## NaBaBO$_{3}$ in C2/m
DFT-r2SCAN results
ΔH$_{f}$: -2.7 eV per atom

## CoNiAs in P-62m
SCAN results
remark: doubtful: it includes the strain energy of another functional's geometry
ΔH$_{f}$: -0.2 eV per atom

## ordered InP$_{0.75}$As$_{0.25}$ in P3m1
DFT-PBEsol results
ΔH$_{f}$: -0.2 eV per atom

## D019 WIr3 in P63/mmc
optB86b-vdW results
ΔH$_{f}$: -0.4 eV per atom

## Li6PO5Cl in F-43m
SOGGA results
ΔH$_{f}$: -2.2 eV per atom

## RbCsMgBr$_{2}$Cl$_{2}$ in I4mm
DFT-PBEsol results
ΔH$_{f}$: -1.9 eV per atom

## AgSbS in Pmn2$_{1}$
PET-OMat-S (machine-learned potential) results
ΔH$_{f}$: 0.0 eV per atom

## SrCa$_{3}$Ag$_{6}$Ga$_{2}$ in R3m
DFT-r2SCAN results
ΔH$_{f}$: -0.3 eV per atom

## ordered CdS$_{0.25}$Te$_{0.75}$ in C2/m
DFT-r2SCAN results
ΔH$_{f}$: -0.5 eV per atom

## GePb$_{4}$C in Cm
DFT-HSE06 results
ΔH$_{f}$: 0.6 eV per atom

## ZnCdHg3STe4 in Cm
MACE-MPA-0 (machine-learned potential) results
ΔH$_{f}$: -0.3 eV per atom

## IrSi$_{2}$ in Fm-3m
DFT-r2SCAN results
ΔH$_{f}$: -0.5 eV per atom

## CaPdPtGa$_{2}$ in I-4m2
DFT-PBEsol results
ΔH$_{f}$: -0.8 eV per atom

## Nd$_{3}$BaN in Pm-3m
PET-OMat-S (machine-learned potential) results
ΔH$_{f}$: -0.3 eV per atom

## CdHgZn$_{2}$S$_{4}$ in Amm2
PET-OMat-S (machine-learned potential) results
ΔH$_{f}$: -0.6 eV per atom

## Ti2Zr2N3 in C2/m
WC results
remark: doubtful: it includes the strain energy of another functional's geometry
ΔH$_{f}$: -1.7 eV per atom